Simulation summary

At the DFT (r2SCAN) level, S at the 70° (10 -6 -4 1)/(8 -6 -2 -9) asymmetric GB in hcp Ru (lowest arrangement found, 1.99 solute atoms per nm²) (remark: not checked against measurements; the solute changed the boundary's structure) shows a Ē_seg per solute atom from the most stable bulk Ru site, negative if bound of -3.22 eV.